Calculated properties

Formula, Symmetry, Case, Method, Remark, Result
Nb, Im-3m, "Ta-O pair (Ta on Nb's site and interstitial O), cell with 108 lattice sites, defect–defect distance 2.04 Å, 4 bridging host atoms, O 5-fold coordinated to Nb", PBEsol on rescaled r2SCAN geometries, not checked against measurements, E_b (positive if bound) -0.036 eV
surface reaction SiH(CH₃)₃_ads → SiH(CH₃)₂_ads + CH₃_ads on Mo(110) with an O precoverage of 10.7 × 10¹⁴ atoms/cm², -, surface cell area 1.12 nm², rev-vdW-DF2, "this method missed its lab check on clean surfaces' barriers; the layer has a lower arrangement that the search missed; a lower path, on which other bonds change too, may exist; further bonds break past the saddle", activation energy from the adsorbed reactant 1.79 eV; energy of the activated complex relative to the reactant in the gas phase 0.61 eV